Relaxed structures from a DFT study of these cases:
- P on Si's site with added H near the interface of SiO2 on the polar faces of 4H-SiC
- P on Si's site near the interface of SiO2 on the polar faces of 4H-SiC

They can include metastable forms and reference structures, such as a clean host or a free molecule. Learned potentials proposed many of the starting structures, and made any amorphous part.

A periodic cell (C91H9O63PSi119), relaxed in r2SCAN:
283
Lattice="11.0972 0 0 -0.4268 11.089 0 -0.8096 0.6209 25.9901" pbc="T T T"
C 4.057 4.618 0.491
C 4.928 1.618 0.632
C 3.17 7.608 0.616
C 10.849 0.094 0.746
C 7.96 1.024 0.72
C 1.885 2.364 0.741
C 0.971 5.284 0.711
C 6.155 6.846 0.684
C 8.275 9.01 0.687
C 2.317 10.541 0.743
C 10.015 3.032 0.765
C 7.03 3.872 0.756
C 9.182 6.049 0.794
C 0.183 8.272 0.789
C 5.302 9.799 0.77
Si 3.623 2.88 1.22
Si 2.752 5.837 1.157
Si 6.594 2.157 1.329
Si 5.734 5.111 1.273
Si 7.852 7.302 1.331
Si 4.876 8.068 1.321
Si 1.895 8.801 1.331
Si 7.032 10.303 1.258
Si 4.031 11.025 1.349
Si 1.459 0.643 1.362
Si 0.605 3.561 1.365
Si 8.738 4.297 1.364
Si -0.226 6.568 1.417
Si 9.982 9.483 1.362
Si 9.632 1.347 1.479
C 3.616 2.88 3.148
C 2.747 5.827 3.116
C 1.468 0.651 3.24
C 6.592 2.133 3.215
C 0.619 3.592 3.244
C 8.737 4.334 3.235
C 5.72 5.09 3.172
C 7.873 7.295 3.213
C 4.877 8.054 3.206
C 1.904 8.787 3.222
C 9.999 9.505 3.244
C 7.033 10.293 3.181
C 4.032 11.018 3.228
C 9.601 1.371 3.315
C -0.223 6.553 3.272
Si 6.168 0.413 3.85
Si 3.181 1.16 3.848
Si 5.306 3.364 3.827
Si 2.34 4.108 3.809
Si 7.431 5.562 3.816
Si 4.446 6.323 3.81
Si 1.492 7.056 3.841
Si 6.593 8.55 3.823
Si 0.213 1.877 3.904
Si 8.294 2.614 3.87
Si 10.444 4.824 3.869
Si 9.579 7.787 3.864
Si 3.606 9.29 3.857
Si 0.619 10.012 3.869
Si 8.725 10.735 3.89
C 6.168 0.403 5.738
C 5.308 3.356 5.729
C 2.343 4.112 5.723
C 7.43 5.548 5.699
C 4.45 6.327 5.718
C 1.483 7.059 5.749
C 9.576 7.787 5.749
C 6.599 8.533 5.73
C 3.18 1.155 5.752
C 0.208 1.885 5.774
C 8.292 2.619 5.753
C 10.441 4.832 5.754
C 3.608 9.286 5.755
C 0.622 10.017 5.76
C 8.724 10.745 5.772
Si 8.726 4.34 6.339
Si 5.717 5.082 6.342
Si -0.232 6.563 6.346
Si 7.863 7.263 6.287
Si 1.477 0.656 6.411
Si 9.586 1.401 6.37
Si 6.587 2.119 6.382
Si 3.611 2.873 6.38
Si 0.643 3.61 6.371
Si 2.758 5.83 6.373
Si 4.888 8.052 6.365
Si 1.902 8.79 6.387
Si 10.011 9.518 6.388
Si 7.011 10.261 6.387
Si 4.038 11.013 6.389
C 9.594 1.468 8.211
C 5.702 5.087 8.232
C 7.861 7.073 8.159
C 10.076 9.536 8.239
C 6.948 10.306 8.237
C 1.468 0.677 8.3
C 6.601 2.132 8.263
C 3.614 2.877 8.282
C 0.663 3.632 8.255
C 8.751 4.385 8.253
C 2.748 5.845 8.275
C -0.276 6.552 8.257
C 4.903 8.049 8.263
C 1.906 8.781 8.281
C 4.026 11.014 8.288
H 8.153 8.067 8.49
Si 10.07 3.112 8.843
Si 6.97 3.849 8.841
P 9.172 6.048 8.811
Si 7.95 0.894 8.943
Si 4.899 1.649 8.936
Si 1.917 2.388 8.924
Si 4.018 4.593 8.913
Si 1.059 5.33 8.917
Si 6.132 6.783 8.886
Si 3.194 7.565 8.916
Si 0.185 8.315 8.902
Si 5.313 9.784 8.915
Si 2.316 10.533 8.917
Si 10.364 11.286 8.937
Si 8.475 9.792 9.16
C 9.161 6.117 10.599
C 10.059 3.106 10.709
C 6.981 3.863 10.691
C 1.916 2.424 10.838
C 4.042 4.62 10.825
C 1.057 5.351 10.82
C 6.169 6.841 10.775
C 3.197 7.577 10.824
C 0.191 8.309 10.795
C 5.321 9.797 10.832
C 2.331 10.534 10.812
C -0.639 11.301 10.837
C 7.872 0.959 10.862
C 4.883 1.661 10.874
C 8.311 9.092 10.866
Si 8.728 4.34 11.1
Si 1.49 0.694 11.435
Si 5.773 5.106 11.399
Si -0.241 6.577 11.387
Si 7.877 7.334 11.361
Si 1.902 8.814 11.425
Si 9.593 1.435 11.473
Si 6.599 2.182 11.473
Si 3.607 2.912 11.507
Si 0.61 3.628 11.465
Si 2.773 5.855 11.46
Si 4.906 8.078 11.464
Si 10.039 9.578 11.453
Si 7.015 10.32 11.494
Si 4.027 11.009 11.484
C 8.745 4.37 12.822
C 1.493 0.697 13.296
C 5.818 5.1 13.28
C -0.289 6.549 13.284
C 7.911 7.289 13.266
C 1.884 8.811 13.303
C 10.035 9.58 13.312
C 6.618 2.202 13.41
C 0.569 3.642 13.42
C 2.786 5.873 13.367
C 4.925 8.069 13.41
C 7.019 10.305 13.372
C 4.024 10.997 13.413
C 9.59 1.475 13.459
C 3.589 2.939 13.475
Si 7.639 5.463 13.8
Si 8.358 2.904 13.89
Si 10.2 4.811 13.855
Si 4.556 6.317 13.935
Si 1.422 7.087 13.896
Si 9.601 7.831 13.856
Si 0.636 10.065 13.919
Si 6.166 0.451 13.992
Si 3.174 1.166 13.986
Si 0.235 1.891 14.016
Si 5.349 3.434 13.984
Si 6.666 8.541 13.971
Si 3.564 9.232 14.041
Si 8.735 10.799 13.965
Si 2.252 4.21 14.053
C 8.723 4.435 15.148
H 1.236 7.147 15.342
O 9.537 7.941 15.49
O 6.036 0.452 15.605
O 2.976 1.055 15.622
O 5.508 3.65 15.617
O 4.789 6.185 15.567
O 6.996 8.555 15.604
O 0.697 10.232 15.565
O 8.738 10.524 15.595
O 0.442 1.68 15.68
O 1.997 4.495 15.671
O 3.333 8.952 15.659
Si 8.49 9.006 16.147
Si 1.55 0.57 16.248
H 8.703 4.476 16.234
Si 5.182 4.939 16.541
H 10.405 1.76 17.112
Si 2.393 5.149 17.109
O 2.43 6.767 17.1
Si 3.08 8.258 17.12
Si 6.22 0.755 17.165
O 7.447 1.793 17.319
O 3.876 4.596 17.43
O 6.273 5.303 17.673
O 8.756 8.957 17.714
O 4.886 1.453 17.776
O 4.543 8.182 17.793
O 1.66 0.438 17.85
O 6.09 10.407 17.87
O 10.012 1.533 17.967
O 2.098 9.124 18.074
O 1.491 4.591 18.332
Si 8.602 2.159 18.391
O 8.719 3.781 18.522
Si 5.578 9.073 18.642
O 8.948 6.485 18.704
Si 8.388 7.989 18.951
Si 1.48 10.338 18.953
O 6.776 8.07 19.059
Si 4.554 2.225 19.166
O 2.99 2.612 19.281
Si 5.881 5.052 19.269
O 5.488 3.495 19.423
Si 8.701 5.081 19.491
O 0.061 10.02 19.649
Si 1.877 3.711 19.654
H 4.832 5.945 19.748
O 8.147 1.456 19.779
O 4.846 9.57 19.978
O 7.229 5.238 20.149
O 0.524 3.001 20.196
O 2.498 10.676 20.188
O 4.956 1.179 20.324
O 9.046 8.59 20.285
O 9.803 4.875 20.646
Si 4.053 10.773 20.685
Si 10.09 9.698 20.819
O 2.432 4.659 20.876
Si 8.664 1.17 21.278
Si -0.518 3.606 21.294
O 9.253 10.993 21.308
O 9.516 2.482 21.723
O 1.05 6.705 21.744
O -0.231 9.033 22.077
O 7.349 0.93 22.213
Si 1.649 5.256 22.171
O 4.521 10.657 22.232
O 0.41 4.223 22.495
Si 0.19 7.639 22.752
Si 5.624 11.518 23.07
O 9.963 6.79 23.189
O 2.53 5.52 23.502
O 5.222 1.567 23.83
O 1.134 7.909 24.045
O 8.836 4.446 24.084
O 4.087 3.688 24.206
O 9.77 2.015 24.3
O 5.081 5.972 24.3
O 3.932 8.162 24.255
O 6.674 8.233 24.264
O 2.391 10.1 24.322
O 8.708 10.358 24.318
O 6.161 10.643 24.305
O -0.001 11.216 24.319
O 2.618 1.565 24.352
Si 9.592 5.865 24.455
Si 3.674 5.167 24.597
Si 4.067 2.193 24.74
Si 5.319 7.497 24.807
Si 2.44 8.545 24.757
Si 7.316 9.655 24.825
Si 1.499 11.3 24.891
Si 9.633 11.608 24.873
Si 8.802 3.105 25.029
O 7.451 2.121 25.31
O -0.092 5.651 25.269
O 8.55 6.753 25.336
H 0.994 2.997 25.635
H 6.251 4.48 25.651
H -0.644 8.848 25.684
H 4.46 10.43 25.668

A periodic cell (C91H9O63PSi119, charge +1, net moment 1 μB), relaxed in r2SCAN:
283
Lattice="11.0972 0 0 -0.4268 11.089 0 -0.8096 0.6209 25.9901" pbc="T T T"
C 4.064 4.63 0.479
C 4.932 1.633 0.632
C 3.172 7.627 0.602
C 10.851 0.12 0.737
C 7.96 1.04 0.725
C 1.891 2.38 0.729
C 0.971 5.3 0.689
C 6.15 6.862 0.674
C 8.275 9.028 0.682
C 2.32 10.567 0.728
C 10.011 3.05 0.76
C 7.025 3.885 0.75
C 9.179 6.066 0.781
C 0.183 8.294 0.769
C 5.303 9.816 0.773
Si 2.759 5.848 1.125
Si 3.628 2.897 1.211
Si 6.593 2.173 1.332
Si 0.61 3.575 1.338
Si 8.729 4.314 1.347
Si 5.735 5.128 1.268
Si 7.844 7.319 1.312
Si 4.875 8.084 1.312
Si 1.898 8.828 1.299
Si 9.984 9.509 1.339
Si 7.033 10.319 1.255
Si 4.033 11.044 1.343
Si 1.461 0.663 1.352
Si -0.225 6.587 1.385
Si 9.633 1.367 1.475
C 3.621 2.895 3.149
C 2.762 5.831 3.078
C 1.47 0.669 3.243
C 6.594 2.149 3.228
C 0.628 3.598 3.22
C 8.72 4.353 3.222
C 5.727 5.108 3.179
C 7.86 7.314 3.196
C 4.876 8.07 3.207
C 1.909 8.822 3.187
C 10.002 9.537 3.221
C 7.034 10.308 3.187
C 4.035 11.036 3.23
C 9.601 1.392 3.319
C -0.22 6.573 3.257
Si 3.185 1.177 3.842
Si 5.308 3.384 3.828
Si 2.341 4.124 3.791
Si 10.436 4.806 3.808
Si 7.434 5.592 3.823
Si 4.447 6.337 3.805
Si 1.54 7.084 3.76
Si 9.552 7.832 3.807
Si 6.589 8.567 3.825
Si 3.606 9.308 3.849
Si 6.171 0.427 3.852
Si 0.212 1.894 3.903
Si 8.296 2.635 3.876
Si 0.62 10.028 3.851
Si 8.726 10.755 3.885
C 1.546 7.088 5.647
C 5.311 3.379 5.739
C 2.339 4.127 5.719
C 10.434 4.815 5.689
C 7.44 5.596 5.732
C 4.449 6.337 5.724
C 9.556 7.837 5.689
C 6.595 8.554 5.746
C 6.174 0.414 5.754
C 3.183 1.171 5.754
C 0.203 1.902 5.789
C 8.299 2.645 5.777
C 3.606 9.302 5.756
C 0.622 10.027 5.76
C 8.729 10.758 5.778
Si -0.205 6.587 5.881
Si 7.878 7.314 6.342
Si 1.481 0.668 6.397
Si 9.582 1.403 6.385
Si 6.585 2.139 6.375
Si 3.609 2.892 6.38
Si 0.642 3.635 6.372
Si 8.732 4.381 6.351
Si 5.723 5.108 6.353
Si 2.751 5.841 6.369
Si 4.88 8.061 6.369
Si 1.901 8.795 6.376
Si 10.016 9.532 6.389
Si 7.02 10.274 6.396
Si 4.037 11.024 6.387
H -0.146 6.579 7.496
C 5.713 5.113 8.248
C 1.472 0.668 8.295
C 9.569 1.407 8.266
C 6.586 2.132 8.265
C 3.605 2.886 8.288
C 0.635 3.641 8.268
C 8.745 4.427 8.274
C 2.718 5.848 8.287
C 7.913 7.289 8.267
C 4.889 8.057 8.273
C 1.883 8.772 8.284
C 10.011 9.528 8.29
C 7.016 10.266 8.295
C 4.03 11.015 8.291
C -0.285 6.561 8.639
Si 7.872 0.916 8.931
Si 4.875 1.652 8.95
Si 1.904 2.397 8.936
Si 10.048 3.111 8.881
Si 6.969 3.864 8.86
Si 4.012 4.609 8.93
P 9.127 6.105 8.925
Si 6.149 6.819 8.913
Si 3.178 7.56 8.937
Si 8.306 9.053 8.933
Si 5.305 9.781 8.936
Si 2.322 10.517 8.926
Si -0.669 11.273 8.923
Si 1.061 5.307 9.025
Si 0.188 8.342 9.008
C 10.044 3.095 10.739
C 6.97 3.842 10.707
C 9.113 6.1 10.701
C 7.87 0.92 10.843
C 1.896 2.405 10.847
C 4.028 4.609 10.841
C 6.149 6.828 10.805
C 3.177 7.565 10.848
C 8.291 9.039 10.825
C 5.301 9.781 10.841
C 2.318 10.52 10.818
C -0.679 11.273 10.818
C 4.869 1.648 10.88
C 1.059 5.322 10.906
C 0.186 8.318 10.873
Si 8.708 4.321 11.151
Si 1.464 0.67 11.435
Si 5.757 5.089 11.421
Si -0.256 6.562 11.445
Si 7.844 7.309 11.438
Si 9.577 1.42 11.485
Si 6.59 2.154 11.477
Si 3.59 2.898 11.524
Si 0.6 3.606 11.517
Si 2.768 5.841 11.512
Si 4.884 8.063 11.493
Si 1.895 8.806 11.472
Si 10.002 9.555 11.455
Si 7.008 10.279 11.469
Si 4.012 10.996 11.5
C 8.731 4.342 12.867
C 1.466 0.674 13.292
C 5.805 5.079 13.297
C -0.303 6.532 13.34
C 7.889 7.27 13.32
C 1.874 8.797 13.338
C 10.001 9.565 13.314
C 6.609 2.176 13.407
C 2.78 5.86 13.409
C 4.91 8.055 13.433
C 7.01 10.28 13.354
C 4.01 10.979 13.42
C 9.573 1.452 13.462
C 3.573 2.919 13.484
C 0.554 3.618 13.455
Si 7.621 5.436 13.841
Si 8.342 2.876 13.922
Si 10.185 4.789 13.902
Si 1.412 7.074 13.942
Si 9.583 7.819 13.895
Si 0.61 10.046 13.929
Si 6.156 0.426 13.993
Si 3.154 1.145 13.99
Si 0.217 1.867 14.034
Si 5.336 3.41 13.994
Si 4.55 6.301 13.967
Si 6.648 8.531 14.001
Si 8.713 10.781 13.975
Si 2.24 4.191 14.084
Si 3.551 9.217 14.073
C 8.701 4.405 15.189
H 1.234 7.146 15.386
O 9.519 7.952 15.522
O 6.04 0.426 15.605
O 2.953 1.027 15.619
O 5.501 3.624 15.622
O 4.806 6.167 15.59
O 6.974 8.568 15.63
O 0.666 10.214 15.571
O 8.712 10.528 15.605
O 0.426 1.656 15.689
O 1.985 4.473 15.695
O 3.328 8.943 15.686
Si 8.468 9.017 16.178
Si 1.532 0.546 16.262
H 8.677 4.443 16.275
Si 5.184 4.911 16.561
H 10.406 1.76 17.132
Si 2.391 5.129 17.134
O 2.435 6.745 17.114
Si 3.077 8.24 17.147
Si 6.218 0.738 17.17
O 7.448 1.775 17.314
O 3.874 4.568 17.439
O 6.276 5.273 17.686
O 8.74 8.968 17.741
O 4.884 1.447 17.771
O 4.542 8.162 17.809
O 6.077 10.393 17.882
O 1.23 11.508 17.858
O 10.009 1.522 17.98
O 2.09 9.104 18.092
Si 8.595 2.15 18.394
O 1.488 4.574 18.352
O 8.715 3.772 18.519
O 8.942 6.48 18.706
Si 5.573 9.057 18.661
Si 8.382 7.982 18.97
Si 1.471 10.322 18.968
O 6.771 8.057 19.077
Si 4.554 2.208 19.17
O 2.991 2.593 19.29
Si 5.886 5.03 19.286
O 5.489 3.475 19.437
Si 8.703 5.073 19.49
O 0.047 10.011 19.649
Si 1.879 3.689 19.671
O 8.133 1.449 19.779
H 4.835 5.926 19.758
O 4.834 9.548 19.994
O 0.528 2.977 20.214
O 7.236 5.222 20.16
O 2.487 10.662 20.203
O 4.957 1.154 20.319
O 9.042 8.577 20.305
O 9.815 4.868 20.636
Si 4.044 10.756 20.693
Si 10.083 9.695 20.825
O 2.433 4.642 20.889
Si 8.656 1.167 21.276
Si -0.52 3.598 21.297
O 9.245 10.991 21.311
O 9.504 2.481 21.723
O 1.054 6.704 21.744
O -0.224 9.042 22.081
O 7.344 0.926 22.214
Si 1.644 5.251 22.174
O 4.513 10.652 22.242
O 0.4 4.224 22.502
Si 0.194 7.643 22.743
Si 5.618 11.518 23.066
O 9.961 6.8 23.177
O 2.525 5.518 23.507
O 5.224 1.571 23.827
O 1.137 7.914 24.042
O 8.815 4.463 24.081
O 4.117 3.703 24.205
O 3.936 8.186 24.241
O 2.622 1.593 24.344
O 9.76 2.038 24.293
O 5.084 5.992 24.289
O 6.68 8.248 24.262
O 2.386 10.12 24.311
O 8.71 10.378 24.317
O 6.156 10.656 24.312
O -0.001 11.247 24.31
Si 9.585 5.876 24.438
Si 3.684 5.177 24.584
Si 4.076 2.208 24.732
Si 2.442 8.564 24.739
Si 5.319 7.517 24.792
Si 7.317 9.672 24.817
Si 1.501 11.327 24.873
Si 9.632 11.633 24.859
Si 8.79 3.122 25.021
O 7.443 2.135 25.316
O -0.098 5.649 25.254
O 8.555 6.774 25.326
H 1.011 3.003 25.623
H 6.233 4.484 25.645
H -0.648 8.87 25.663
H 4.463 10.447 25.67

A periodic cell (C91H9O63PSi119, charge +2), relaxed in r2SCAN:
283
Lattice="11.0972 0 0 -0.4268 11.089 0 -0.8096 0.6209 25.9901" pbc="T T T"
C 4.059 4.628 0.489
C 4.933 1.631 0.641
C 3.169 7.619 0.611
C 10.856 0.113 0.744
C 7.965 1.04 0.714
C 1.89 2.376 0.747
C 0.976 5.292 0.703
C 6.163 6.858 0.699
C 8.279 9.019 0.701
C 2.32 10.554 0.747
C 10.02 3.043 0.765
C 7.035 3.882 0.759
C 9.19 6.058 0.816
C 0.189 8.285 0.785
C 5.302 9.813 0.766
Si 2.756 5.847 1.144
Si 3.628 2.893 1.217
Si 7.033 10.328 1.229
Si 6.595 2.168 1.331
Si 5.731 5.117 1.257
Si 7.854 7.317 1.337
Si 4.868 8.082 1.298
Si 1.901 8.814 1.324
Si 9.992 9.504 1.34
Si 4.033 11.04 1.347
Si 1.464 0.657 1.36
Si 0.61 3.572 1.359
Si 8.746 4.299 1.353
Si -0.21 6.577 1.4
Si 9.638 1.361 1.472
C 2.754 5.837 3.117
C 6.598 2.15 3.23
C 3.619 2.892 3.156
C 0.623 3.603 3.249
C 8.749 4.336 3.233
C 5.714 5.097 3.164
C 4.863 8.068 3.189
C 1.905 8.8 3.226
C 10.013 9.535 3.229
C 7.036 10.328 3.16
C 4.037 11.032 3.236
C 1.473 0.667 3.25
C 9.606 1.384 3.318
C -0.199 6.558 3.26
C 7.879 7.315 3.3
Si 3.187 1.175 3.848
Si 5.303 3.374 3.832
Si 2.344 4.119 3.81
Si 7.419 5.512 3.776
Si 4.446 6.334 3.803
Si 1.51 7.066 3.841
Si 9.664 7.823 3.812
Si 6.539 8.625 3.763
Si 6.168 0.434 3.852
Si 0.216 1.891 3.908
Si 8.303 2.62 3.879
Si 10.455 4.833 3.865
Si 3.601 9.307 3.856
Si 0.631 10.031 3.868
Si 8.73 10.753 3.878
C 5.315 3.379 5.742
C 2.345 4.12 5.731
C 7.43 5.552 5.684
C 4.453 6.339 5.719
Si 7.869 7.317 5.651
C 9.619 7.816 5.713
C 6.565 8.588 5.679
C 6.179 0.412 5.755
C 3.189 1.166 5.758
C 0.205 1.894 5.79
C 8.303 2.639 5.777
C 10.445 4.846 5.756
C 1.484 7.067 5.755
C 3.611 9.294 5.761
C 0.621 10.025 5.772
C 8.727 10.755 5.768
Si 1.488 0.666 6.404
Si 9.587 1.399 6.386
Si 6.589 2.137 6.38
Si 3.614 2.886 6.388
Si 0.648 3.62 6.377
Si 8.742 4.368 6.354
Si 5.715 5.109 6.358
Si 2.759 5.835 6.382
Si -0.225 6.563 6.354
Si 4.88 8.053 6.371
Si 1.907 8.795 6.392
Si 10.01 9.544 6.396
Si 7.029 10.281 6.396
Si 4.042 11.021 6.394
H 7.839 7.385 7.411
C 5.729 5.116 8.247
C 1.484 0.668 8.295
C 9.577 1.403 8.261
C 6.596 2.132 8.265
C 3.618 2.883 8.289
C 0.649 3.627 8.26
C 8.745 4.425 8.264
C 2.75 5.844 8.283
C -0.275 6.57 8.266
C 4.911 8.056 8.271
C 1.905 8.785 8.284
C 10.01 9.536 8.286
C 7.026 10.259 8.292
C 4.044 11.014 8.293
C 7.909 7.295 8.485
Si 7.88 0.917 8.934
Si 1.919 2.396 8.939
Si 10.061 3.104 8.874
Si 6.978 3.863 8.865
Si 4.026 4.601 8.934
Si 1.059 5.329 8.935
P 9.188 6.091 8.884
Si 3.192 7.563 8.934
Si 0.196 8.318 8.929
Si 5.315 9.781 8.944
Si 2.336 10.521 8.931
Si -0.655 11.277 8.924
Si 4.887 1.65 8.956
Si 6.128 6.806 8.969
Si 8.324 9.089 8.987
C 10.055 3.089 10.726
C 6.983 3.847 10.707
C 9.172 6.098 10.657
C 7.881 0.92 10.841
C 1.91 2.409 10.842
C 4.041 4.607 10.838
C 1.057 5.34 10.833
C 6.156 6.823 10.837
C 3.196 7.567 10.836
C 0.192 8.294 10.809
C 5.315 9.78 10.845
C 2.33 10.522 10.815
C -0.664 11.272 10.812
C 4.882 1.648 10.881
C 8.305 9.056 10.851
Si 8.729 4.322 11.135
Si 1.478 0.675 11.434
Si 5.766 5.083 11.438
Si -0.232 6.562 11.43
Si 7.871 7.309 11.43
Si 1.903 8.802 11.447
Si 10.024 9.551 11.444
Si 9.59 1.417 11.483
Si 6.603 2.156 11.481
Si 3.603 2.898 11.527
Si 0.61 3.616 11.487
Si 2.773 5.843 11.483
Si 4.895 8.065 11.51
Si 7.017 10.287 11.486
Si 4.024 10.996 11.506
C 8.743 4.35 12.851
C 1.481 0.677 13.285
C 5.817 5.076 13.305
C -0.286 6.534 13.315
C 7.91 7.267 13.308
C 1.881 8.797 13.315
C 10.024 9.562 13.3
C 6.622 2.177 13.406
C 0.568 3.626 13.428
C 2.786 5.858 13.381
C 4.92 8.055 13.438
C 7.022 10.283 13.362
C 4.021 10.979 13.42
C 9.588 1.453 13.452
C 3.585 2.92 13.482
Si 7.637 5.436 13.837
Si 8.358 2.88 13.911
Si 10.201 4.791 13.884
Si 1.426 7.074 13.925
Si 9.602 7.82 13.884
Si 0.626 10.049 13.922
Si 6.167 0.428 14.002
Si 3.166 1.147 13.991
Si 0.232 1.872 14.023
Si 5.348 3.409 14.002
Si 4.556 6.297 13.963
Si 6.664 8.529 14
Si 8.731 10.779 13.97
Si 2.249 4.194 14.074
Si 3.557 9.217 14.071
C 8.724 4.407 15.175
H 1.245 7.141 15.369
O 9.543 7.947 15.509
O 6.042 0.434 15.609
O 2.963 1.03 15.617
O 5.512 3.621 15.627
O 4.795 6.158 15.584
O 6.998 8.557 15.623
O 0.678 10.219 15.561
O 8.737 10.519 15.595
O 0.439 1.665 15.676
O 1.984 4.482 15.679
O 3.319 8.936 15.676
Si 8.492 9.009 16.174
Si 1.539 0.551 16.26
H 8.703 4.442 16.261
Si 5.182 4.908 16.563
H 10.414 1.779 17.144
Si 2.387 5.128 17.128
O 2.433 6.745 17.109
Si 3.075 8.24 17.146
Si 6.221 0.741 17.178
O 7.45 1.779 17.318
O 3.867 4.56 17.431
O 6.271 5.278 17.686
O 8.759 8.961 17.736
O 4.886 1.443 17.781
O 4.542 8.17 17.802
O 6.087 10.392 17.876
O 1.231 11.511 17.854
O 10.009 1.519 17.982
O 2.086 9.107 18.086
O 1.484 4.567 18.343
Si 8.597 2.152 18.399
O 8.72 3.775 18.52
O 8.949 6.48 18.708
Si 5.578 9.058 18.656
Si 8.389 7.981 18.968
Si 1.474 10.324 18.967
O 6.777 8.057 19.066
Si 4.554 2.209 19.178
O 2.99 2.593 19.294
Si 5.885 5.035 19.289
O 5.488 3.478 19.437
Si 8.705 5.074 19.492
Si 1.875 3.688 19.668
O 0.051 10.019 19.653
O 8.134 1.452 19.785
H 4.833 5.93 19.759
O 4.846 9.552 19.993
O 0.525 2.979 20.216
O 7.236 5.225 20.159
O 2.495 10.66 20.199
O 4.958 1.16 20.332
O 9.044 8.582 20.304
O 9.811 4.869 20.645
Si 4.05 10.756 20.692
Si 10.084 9.7 20.825
O 2.426 4.649 20.884
Si 8.658 1.17 21.281
Si -0.522 3.598 21.3
O 9.246 10.993 21.32
O 9.504 2.482 21.735
O 1.046 6.705 21.75
O -0.226 9.047 22.086
O 7.349 0.924 22.228
Si 1.639 5.251 22.17
O 4.518 10.645 22.245
O 0.399 4.225 22.508
Si 0.19 7.649 22.745
Si 5.622 11.51 23.07
O 9.956 6.815 23.2
O 2.528 5.52 23.504
O 5.224 1.554 23.847
O 1.136 7.915 24.047
O 8.818 4.472 24.097
O 4.115 3.697 24.217
O 9.769 2.034 24.303
O 5.087 5.982 24.316
O 3.943 8.179 24.271
O 6.69 8.233 24.274
O 2.398 10.115 24.328
O 8.716 10.366 24.337
O 6.163 10.646 24.322
O 0.003 11.231 24.323
O 2.616 1.588 24.366
Si 9.589 5.884 24.454
Si 3.677 5.173 24.583
Si 4.074 2.201 24.738
Si 2.441 8.557 24.744
Si 5.329 7.508 24.804
Si 7.322 9.659 24.821
Si 1.503 11.316 24.886
Si 9.637 11.627 24.862
Si 8.799 3.123 25.02
O 7.446 2.145 25.315
O -0.094 5.649 25.27
O 8.562 6.779 25.361
H 1.001 3.008 25.641
H 6.252 4.481 25.654
H -0.63 8.861 25.679
H 4.452 10.45 25.663
